DFT results

1. NbSe2I2 (space group C2/m): strained cells' stresses (r²SCAN+rVV10) longitudinal elastic stiffness given to AMSET 40 GPa
2. Mg2SeS (space group P-4m2), temperature: 300, mass of: Mg, mass: 65.4: Boltzmann equation in r²SCAN, with Mg's mass set to 65.4 wave-like tunneling fraction of the lattice thermal conductivity at 300 K from the Boltzmann transport equation in r2SCAN with the mass of one element altered 0.48 %, 4-phonon to total scattering rate ratio τ_4ph⁻¹/τ_tot⁻¹ for heat-carrying modes with one element's mass rescaled (phonon BTE, r2SCAN, 300 K) 10.7 %, mean free path above which phonons carry half of the heat at 300 K (Boltzmann transport equation, r²SCAN, altered mass for one element) 92.6 nm, r2SCAN phonon thermal conductivity in the a direction at 300 K from Boltzmann transport theory with one element's mass artificially altered 16.40 W m⁻¹ K⁻¹, b-axis lattice thermal conductivity at 300 K (BTE, r2SCAN) with the atomic mass of one element changed 16.40 W m⁻¹ K⁻¹, lattice thermal conductivity along the c axis at 300 K (BTE, r2SCAN, one element's mass modified) 13.71 W m⁻¹ K⁻¹
3. Mg2Ge2AsP3 (space group C2): HSE06 calculated smallest direct gap 2.00 eV
4. Ge(OH)Cl (space group C2/m): an optimally tuned hybrid with spin-orbit coupling calculated bandgap 4.82 eV
5. Tl4Mg3F10 (space group I4/mmm): HSE06+D3 calculated smallest direct gap 4.60 eV, mass density 7.23 g cm⁻³, energy relative to competing phases 0 meV/atom
6. Sr2La2O5 (space group Cmce): PBEsol, with HSE06's band energies acoustic phonon contribution to electron resistivity (to the nearest 5%) 0.00 %, electron momentum relaxation time 10 fs, best-axis electron mobility from a full-matrix-element calculation 23 cm²/(V s), absolute value of the Seebeck coefficient S at n = 10¹⁸ cm⁻³ (n-type, same model) 480 μV K⁻¹, electron density-of-states effective mass (HSE06) 1.38 m0, weighted electron mobility μ(m*_DOS/me)^(3/2) 25 cm²/(V s)
7. Ta3C2 (space group R-3m): r²SCAN mass density 14.81 g cm⁻³, energy relative to competing phases 3 meV/atom, cohesion energy 8.53 eV/atom, DOS(EF) 0.24 per eV per atom
8. Mg3Ga2S6 (space group R3): r²SCAN+rVV10 average volume per atom 22.7 Å³ per atom
9. Zr2Ga (space group I4/mcm), (101) surface: r²SCAN work function φ 3.59 eV
10. TeS2 (space group R-3m): r²SCAN+rVV10 mass density 4.25 g cm⁻³, energy relative to competing phases 89 meV/atom, cohesion energy 2.80 eV/atom
11. Be4WO7 (space group F-43m): Boltzmann equation in r²SCAN coherence fraction κC/(κP + κC) at 300 K from r2SCAN BTE calculations 1.43 %, κL,max/κL,min at 300 K (r2SCAN, BTE) 1.00, minimum principal component of κph(300 K) from the BTE at the r²SCAN level 41.99 W m⁻¹ K⁻¹, average relative linewidth ⟨Γ/ω⟩ at 300 K from the r2SCAN phonon Boltzmann equation 0.57 %, average lattice thermal conductivity at 300 K (r2SCAN) 41.99 W m⁻¹ K⁻¹
12. Gd2MgPtO6 (space group P21/c): harmonic phonons in HSE06 (as a correction to r²SCAN's, with PBEsol's Born charges) HSE06-calculated single-axis √⟨u²⟩ of O at T = 298 K 0.077 Å, O-projected mean phonon frequency ⟨ω⟩ from HSE06 442 1/cm
13. ErHSe (space group P-6m2): HSE06 (remark: 4f levels left out) calculated smallest direct gap 2.73 eV, calculated SOC-corrected band gap 2.20 eV
14. Li2PtO2 (space group Immm): phonons at Γ and the response to a field (r²SCAN+rVV10) static dielectric constant used in AMSET 13.4, effective polar optical phonon energy 63 meV
15. Mg2As2O7 (space group C2): HSE06, with r²SCAN's spin-orbit correction calculated energy gap of the photodiode's absorbing layer 5.52 eV
16. TbSbO4 (space group P-1), (001) surface: r²SCAN (remark: 4f levels left out) ionization potential 5.75 eV
17. Ca6Sn2NF (space group Fm-3m): r²SCAN highest principal lattice thermal conductivity (LTC) at 300 K from an r2SCAN phonon BTE calculation 3.48 W m⁻¹ K⁻¹
18. Ga2SnTe (space group I-42d): r²SCAN high-frequency dielectric constant ε∞ (r2SCAN) 16.35
19. Hg3GeO4 (space group P1): HSE06, on the structure from r²SCAN+rVV10, of the electrons alone, at long wavelengths n (HSE06) 2.190, Δn (HSE06) 0.482
20. Sr6Mg23 (space group Fm-3m): r²SCAN mass density 2.18 g cm⁻³, energy relative to competing phases -4 meV/atom, cohesion energy 1.81 eV/atom, DOS(EF) 0.64 per eV per atom
21. Bi8Te3 (space group R-3m): Boltzmann equation in r²SCAN+rVV10 (remark: without scattering by electrons; metallic, and in good metals electrons carry most of the heat; the lattice part leaves out scattering by electrons, so may be too high) mean phonon thermal conductivity κph at 300 K calculated using r2SCAN with van der Waals corrections 1.6 W m⁻¹ K⁻¹
22. Pb2Ga2S5 (space group Pna21): r²SCAN shear modulus 15 GPa, elastic modulus 39 GPa
23. BiMg2InN4 (space group Pmn21): Boltzmann equation in the hybrid HSE06 coherence (tunnelling) conductivity normalised to total κL at 300 K (HSE06 + BTE) 0.26 %, ratio of maximum to minimum directional lattice thermal conductivity at 300 K from the Boltzmann transport equation with HSE06 1.69, lowest principal lattice thermal conductivity κ_lat at T = 300 K with the HSE06 hybrid functional 34.7 W m⁻¹ K⁻¹, average phonon broadening relative to mode frequency at 300 K from the BTE with the HSE06 hybrid functional 0.42 %, average lattice thermal conductivity at 300 K from the Boltzmann transport equation (HSE06) 44.91 W m⁻¹ K⁻¹
24. monoclinic Nb6C5: phonons alone in r²SCAN, at 300 K electron λ_mfp (300 K, r2SCAN) 5.5 nm
25. GdZn2 (space group Imma): r²SCAN largest site-resolved magnetic moment 7.25 μB, μ_0M_s 1.50 T, magnitude of the spin polarization at the Fermi level 14 %, energy gain of the FM state over the most stable alternative spin configuration 11 meV per magnetic atom
26. Al2Ti5N3 (space group R-3m): r²SCAN 300 K resistivity of 8-nm-wide square nanowires from r2SCAN, corrected for spin-orbit interaction where applicable 51.7 μΩ·cm, Drude relaxation time at 300 K (r2SCAN, with any spin-orbit correction) 13.5 fs, phonon contribution to the resistivity at 77 K from Ziman's formula with the r2SCAN functional and any spin-orbit coupling (SOC) correction 2.29 μΩ·cm, Drude plasma frequency from r2SCAN, SOC-corrected where applicable 2.93 eV, phonon-limited TCR at 300 K (r2SCAN, including any SOC correction) 0.468 % per K, ratio of the resistivity along the least conductive direction to that along the most conductive 1.96
27. SrMgCoN2 (space group C2/m): r²SCAN magnetic moment per atom 0.00 μB/atom
28. Cu2CdSnTe3S (space group Cm): r²SCAN mass density 5.78 g cm⁻³, energy relative to competing phases 31 meV/atom, cohesion energy 3.05 eV/atom
29. Mn3WO6 (space group R-3): HSE06, on the structure from r²SCAN+U, of the electrons alone, at long wavelengths optical birefringence 0.021, refractive index 2.180
30. Pd5InAl2 (space group I4/mmm): r²SCAN, for the best-conducting or the mean polarisation (remark: above a zero of ε1 at 3.85 eV that is too damped to count) lowest plasmon resonance energy (max-conductivity or avg. polarization) 14.89 eV
31. α-As2Te3 (space group C2/m): r²SCAN's bands fitted to HSE06's (with spin-orbit coupling) bandgap of the input band structure (HSE06 with SOC) 0.58 eV
32. LiGaGe2O6 (space group C2/c): r²SCAN+U shear modulus 60 GPa, elastic modulus 153 GPa